LDA predicts that As substituting for Ge (site 3 of 7) in Sn5Ge11 (Pmm2) (4.55% As) has a density of states within about 0.4 eV of the Fermi energy of 0.122 states/eV per atom.
r2SCAN predicts that a neutral In vacancy in In2GaTe3 (P-3m1) (24-atom cell) (remark: doubtful) has a density of states within about 0.4 eV of the Fermi energy of 0.358 states/eV per atom.